Computed values

According to r2SCAN+rVV10, a slab model of the orthorhombic Pca21 Hf0.5Zr0.5O2 (101) surface (free-standing, 6 cation layers) (polar axis c, Hf and Zr in alternate planes, 1×2 cell, with 1 × (O²⁻ added on the positive face and O²⁻ taken off on the negative face) per 74 Å² cell) (remark: the same calculation in HSE06 missed its lab check; the k-mesh can miss a band edge) has a bulk-based ionization potential (IP) of the positive polar face of 7.11 eV and an ionisation potential from the bulk valence band maximum at the negatively polarised face of 6.52 eV. At the PBE0-D3(BJ)/SMD//B3LYP-D4 level, the OH⁻-induced splitting of the Si–N bond of the water-solvated silicon nitride cluster Si(NHSiH3)F2-NHSiH3 (3 further explicit waters, etchant at 1 mol/L, associative path) (remark: this method missed its lab check; ωB97M-V's Si-N barriers are far below those from measured etch rates) shows a maximum Gibbs energy rise from the reactants or any minimum to a later transition state at 25 °C of 46.7 kJ mol⁻¹ and a per-bond log10 TST rate (rate in s⁻¹) for 1 M etchant at T = 25 °C of 4.6. According to RPBE, SiH3(OH) adsorbate on the clean (111) surface of copper (coverage 1.14 per nm², reacted: split into SiOH3 (on Cu) and H (on Cu), 1 Si-H bond opened) (remark: the same calculation in r2SCAN+rVV10 missed its lab check; other products may be lower) has a reactive adsorption energy relative to the gas-phase molecule (negative = exothermic) of -0.15 eV. According to r2SCAN, rock-salt AlN co-doped with 8.33 at.% Ca and 8.33 at.% Ti (cation basis) (stress-free, one quasi-random Al40Ca4Ti4N48 cell) (remark: the same calculation in HSE06 missed its lab check) has a computed VBM–CBM gap (counting any defect levels) of 1.63 eV. At the r2SCAN+rVV10 level, polar orthorhombic (Pca21) HfO2 with Si on 6.25% of the cation sites, with the dopants filling adjacent cation planes in turn, normal to the polar phase's b axis (stress-free, Hf30Si2O64 cell, uniform polarization reversal with oxygen crossing the cation planes, through Pbcm) (remark: this method missed its lab check; real films switch at far lower fields) shows an intrinsic coercive field from the maximum slope of the switching path, forward of 31.3 MV/cm and an intrinsic Ec from the steepest slope of the path (backward) of 19.3 MV/cm. According to r2SCAN+rVV10, polar o-Hf0.5Zr0.5O2 co-doped with cation-site V (6.25%) and anion-site N (3.12%) (stress-free, one quasi-random Hf15Zr15V2O62N2 cell) has an O effective coordination number of 3.3, a mean bond length of oxygen atoms of 2.123 Å, a N effective coordination number of 1.0 and a mean bond length of nitrogen atoms of 1.640 Å. At the DD-PBE0 on HSE06 geometries level, a N_O center in zincite (ZnO) (charge +1, spin 1, about C1 symmetry) (remark: such values missed their lab check; this charge is never the stable one; not corrected for spin contamination) shows a spin-spin dipolar zero-field splitting parameter D of 31606 MHz and a magnitude of the zero-field splitting parameter E (spin-spin contribution only) of 393 MHz. At the r2SCAN level, a C_Al center in GaAl7N8 in Cm, No. 8 (an ordered alloy, on the 4b site with 4 N neighbours at a mean 1.89 Å) shows a net atomic charge of C from Bader analysis, defect charge state +1 of 1.02 e, a net atomic charge of C from Bader analysis, defect charge state 0 of 0.86 e and a net atomic charge of C from Bader analysis, defect charge state -1 of 0.22 e. According to RPBE on r2SCAN geometries, Au impurity in CoSi2 in Fm-3m, No. 225 (rich limits set by the pure elements or spontaneous vacancies, ignoring other compounds) (remark: the same calculation in r2SCAN missed its lab check; this route is in doubt) has an equilibrium activation energy Q for diffusion via Si vacancies in the Co-rich limit, measured from its lowest-energy site of 1.78 eV and an equilibrium activation energy Q for diffusion via Si vacancies in the Si-rich limit, measured from its lowest-energy site of 3.84 eV. According to r2SCAN+rVV10, Ag_6 on clean β-Si3N4(0001) (unreacted with the surface) (remark: this method missed its lab check; the surface is metastable, as it has a lower form; the flat form isn't level) has an energy of the heaped or upright form less the flat-lying form of 0.14 eV. According to PBEsol ΔSCF on r2SCAN+rVV10 geometries, an O atom (bonded to C, and to Hf of the surface) of intact adsorbed acetylacetone (enol) on monoclinic HfO2(-111) fluorinated to 18.3 F atoms/nm² (coverage 0.76 per nm²) (remark: not checked against measurements; the surface is metastable, as it has a lower form; a bond of the surface opens) has an O 1s core-level shift vs. C-bonded O in gaseous Hacac of 2.27 eV. At the r2SCAN+rVV10 level, tetragonal (P42/nmc) HfO2 doped with Al on 6.25% of the cation sites, with compensating vacancies on 1.56% and uncompensated vacancies on 3.12% of the O sites (stress-free, one quasi-random Hf30Al2O61 cell) (remark: this method missed its lab check; the tetragonal cell is distorted, and is tetragonal only on average) shows a mean static dielectric constant at fixed strain of 25.7, a smallest principal value of εr^S (static) of 20.4, an intermediate principal clamped static permittivity ε^S of 27.5 and a maximum principal value of the clamped static dielectric tensor (constant strain) of 29.3. According to LDA, Mg-Si co-doped wurtzite GaN with 8.33% Mg and 8.33% Si on the cation sites (stress-free, one quasi-random Ga40Mg4Si4N48 cell, uniform polarization reversal through the layered hexagonal structure) (remark: not checked against measurements) has an activation barrier for ferroelectric switching of 428.2 meV per formula unit, a ΔE between final and initial polarization states, E_final − E_initial, with dopants kept on their original sites of 2.1 meV per formula unit and a ferroelectric polarization Ps along c, half of the total reversal 2P_s of 137.2 μC cm⁻². At the LAK on r2SCAN geometries level, an O atom (bonded to 2 In and 2 Zn; 2.98 Å from the defect) at interstitial H (charge -1; as a hydroxyl; nearest metals Zn at 2.3 Å, In at 2.5 Å, In at 2.6 Å, In at 2.6 Å and In at 2.8 Å) in amorphous In-Ga-Zn oxide (In:Ga:Zn = 4:1:1) (remark: such values missed their lab check; a learned potential made the glass; it may ionize in a larger cell; metals trap two of the electrons, and in HSE06 such forms are almost never as stable as charge +1) shows a ¹⁷O C_Q of 1.86 MHz. At the RPBE//r2SCAN+rVV10 level, the reaction Ga(dmae)* + 2 F* → Ga vacancy + GaF2(dmae)(g) (dmae = 2-dimethylaminoethoxide) at a top Ga atom (originally bonded to 3 F and 2 O) on fluorinated β-Ga2O3(010) with 11.6 F/nm² (1.37 nm² cell) (remark: not checked against measurements; the surface is metastable, as it has a lower form) shows an energy to desorb the etch product of 2.00 eV. According to optB88-vdW//rev-vdW-DF2, Ni12P5 in I4/m, No. 87 (remark: not checked against measurements; has imaginary modes) has a heat of formation at 298 K from solid nickel and black phosphorus, with harmonic phonons of -0.427 eV/atom. At the ωB97X-D3(BJ) level, gaseous SbI (name: antimony monoiodide) shows a vibrational zero-point energy of 0.014 eV and an ω_harm of 232 cm-1. At the harmonic transition-state theory on optB88-vdW//rev-vdW-DF2 level, the reaction Mo((CH3)3CN)2(N(CH3)2)2* → Mo((CH3)3CN)(N(CH3)2)2* + (CH3)3CN* on Mo(110) precovered with 1.1 (CH3)3CN per nm² (1.75 nm² cell) (remark: the same calculation in rev-vdW-DF2 missed its lab check on clean surfaces' barriers; an adsorbed state may be short-lived; only an estimate, as no saddle converged; may be too fast, as any rise to the separated fragments isn't counted) shows a log10 of the forward rate constant in s⁻¹ at 200 °C of 7.6, a log10 of the forward rate constant in s⁻¹ at 300 °C of 8.7 and a log10 of the forward rate constant in s⁻¹ at 400 °C of 9.4. At the r2SCAN+rVV10 level, Ru_6 on clean MgO(100) (lowest heaped or upright form) shows a r_min(Ru-Ru) within the cluster of 2.29 Å, a nearest-neighbour distance to surface O of 2.19 Å, a Q_Bader of the cluster of -0.48 e, a net Hirshfeld spin moment of the cluster of 3.5 μ_B and an adhesion energy of the cluster to the support, without cluster relaxation energy (positive = attractive) of 5.10 eV. At the scalar-relativistic ωB97M-V level, an isolated pair of neutral P and In atoms (lowest electronic state found, classical scattering by the repulsive part of the potential, by centre-of-mass energy) (remark: not checked against measurements) shows a σMT(E = 100 eV) of 3.87 Å², a σMT(E = 300 eV) of 2.37 Å², a σMT(E = 1000 eV) of 1.25 Å² and a σMT(E = 3000 eV) of 0.600 Å². At the HSE06 on r2SCAN geometries level, an O atom (bonded to 1 In and 2 Zn; 2.77 Å from the defect) at an O vacancy holding one H (charge -1; as H on metal; the missing O was bonded to 3 In; nearest metals In at 2.1 Å, In at 2.1 Å, In at 2.3 Å, In at 3.5 Å and Zn at 3.5 Å) in amorphous indium-zinc oxide (1:5 In:Zn) (remark: such values missed their lab check; a learned potential made the glass; it may ionize in a larger cell; metals trap two of the electrons, and in HSE06 such forms are almost never as stable as charge +1) shows a ¹⁷O C_Q of 4.60 MHz. According to PBEsol ΔSCF on r2SCAN+rVV10 geometries, a C atom (in CH3In; bonded to 3 H and In) of reacted InMe3 (split into CH3In (on Co) and 2 × CH3 (on Co)) on bare Co(0001) surface (coverage 1.19 per nm²) (remark: not checked against measurements; other products may be lower; the hole is probably overscreened in this small cell; a charge-transfer final state, so the main line may lie higher) has a C 1s core-level shift (CLS) referenced to C with 3 H and one In as bonded neighbors in the free TMIn molecule, corrected by adding the work function of the adsorbate-free surface of -0.35 eV. At the r2SCAN-D4//rev-vdW-DF2 level, solid Ru(C6H8)(C6H6) (C6H8 has SMILES C1=CCCC=C1) (molecular crystal, space group P212121, 4 formula units per primitive cell) (remark: the same calculation in rev-vdW-DF2 missed its lab check on differences between like compounds) shows a ΔE_sub (static, no vibrations) of 92.0 kJ mol⁻¹, an enthalpy change on sublimation at 298 K of 86.0 kJ mol⁻¹ and a dispersion component (D4) of the static energy of sublimation of 58.3 kJ mol⁻¹. According to HSE06-D3//r2SCAN+rVV10, atomic N on mono-Cl-terminated Si(111) (coverage 0.87 per nm²) (remark: not checked against measurements; a bond of the surface opens) has a binding energy to the surface (negative if bound) of -3.87 eV and an E_ads (vs. ½ N2) of 1.04 eV. At the PBEsol on HSE06 geometries level, a Fe_i center in 4H-SiC in P63mc, No. 186 (4H polytype, charge 0, spin 1, about C3v symmetry, nucleus: Fe with 4 C at 1.83 to 2.05 Å and 6 Si at 2.21 to 2.33 Å, part of the defect and with the most spin) shows a Voronoi spin population of the atom of 1.299 electrons. At the ωB97M-V//ωB97X-D3(BJ) level, the gas-phase dissociative ionization e⁻ + Si(nBu)Cl2 → Si(nBu)Cl + Cl⁺ + 2 e⁻ (remark: not checked against measurements) shows a minimum energy thermochemically required for the reaction at 0 K of 16.25 eV. At the rev-vdW-DF2 level, the reaction Rh(acac)2* + H* → Rh(acac)* + Hacac* on Al/Rh-terminated RhAl(110) (Hacac: acetylacetone (enol), acac: acetylacetonate) (remark: this method puts whole depositions too far uphill) shows a ΔE_rxn (species adsorbed separately) of 0.16 eV. At the detailed balance with unit sticking on RPBE//rev-vdW-DF2 level, SiH2Cl2 adsorbed at the Ni-terminated (100) face of δ-Ni2Si, with axes b < a < c (remark: the same calculation in rev-vdW-DF2 missed its lab check on binding energies) shows a log₁₀ of the desorption rate coefficient in s⁻¹ at 200 °C of 6.1, a log₁₀ of the desorption rate coefficient in s⁻¹ at 300 °C of 7.9 and a log₁₀ of the desorption rate coefficient in s⁻¹ at 400 °C of 9.2. According to r2SCAN+rVV10, a 2-atom Au cluster on Ru(0001), with a full layer of H in fcc hollows (remark: this method missed its lab check; reactions weren't searched for, so a lower one may exist) has an energy of the surface-bond-breaking configuration relative to the lowest-energy intact configuration of -0.63 eV. According to PW6B95-D3(BJ)//ωB97X-D3(BJ), the gas-phase silylation Cu(P(CH3)3)(acac) + SiH4 → Cu(P(CH3)3)(SiH3) + Hacac (Hacac: acetylacetone (enol), acac: acetylacetonate) (remark: not checked against measurements) has an enthalpy change from reactants to products at 298 K of 80.3 kJ mol⁻¹. According to LAK on r2SCAN geometries, a Ga atom (neighbours O at 1.85, 1.86, 1.88 and 2.28 Å; H at 1.66 Å; nearest metal Ga at 2.87 Å; 1.66 Å from the defect) at an O vacancy holding two H (charge 0; as two H on metals; the missing O was bonded to 1 In, 2 Ga and 1 Zn; nearest metals Zn at 1.9 Å, Ga at 2.0 Å, In at 2.2 Å, Ga at 3.0 Å and Ga at 3.2 Å) in amorphous In-Ga-Zn-O (In:Ga:Zn = 1:2:1) (remark: such values missed their lab check; a learned potential made the glass; includes a lasting rearrangement of the glass) has a ⁷¹Ga quadrupole coupling C_Q (eQV_zz/h) of 8.9 MHz and a ηQ of 0.55. According to transition-state theory on r2SCAN+rVV10, the reaction O-H* + MoOCl4 → O-MoOCl3* + HCl at a full inhibitor layer of acetic acid (bound by AcOH + OH* → C2H3O2* + H2O; 3.4 per nm²), less one molecule per cell, on amorphous SiO2 with 4.1 OH/nm² (1.45 nm² cell, gas at 10 Pa) (remark: not checked against measurements; one patch of a glass that a learned potential made; the slab has a lower form; with estimated vibrations) has a log10(r_net / s⁻¹) per site at 250 °C, competing reactions neglected of -2.0, a log10(r_net / s⁻¹) per site at 400 °C, competing reactions neglected of -1.7 and a log10(r_net / s⁻¹) per site at 550 °C, competing reactions neglected of -1.4.